At the PBE level, ordered Hf0.5Ti0.5Si [P21/m] shows a volume per atom of 16.1 A^3/atom.
According to LDA, a GeSi2(11-20) slab [P3m1] (d_slab = 7.9 Å, hydrogen termination) (remark: doubtful: it includes the strain energy of another functional's geometry) has a surface formation energy with respect to the bulk and H2 molecules of 0.149 J/m^2.